First-principles data

Task: estimate the ωB97M-V//r2SCAN+rVV10 result for the reaction O-SiH2Me* + O3 → O-SiH2(OOOMe)* (oxidant's insertion; following O-H* + SiH3Me → O-SiH2Me* + H2; the grafted Si is bonded to one O of the surface) on silanol-terminated SiO<sub>2</sub>(101) in the α-cristobalite structure, α<sub>OH</sub> = 4.9 OH/nm² (single silanols only) (in-plane supercell area 1.63 nm²) (remark: not checked against measurements).
Answer: ΔE<sub>ads</sub> before reaction (negative if bound) -0.29 eV and reaction energy with the separated reactants as the zero of energy, to the product -3.27 eV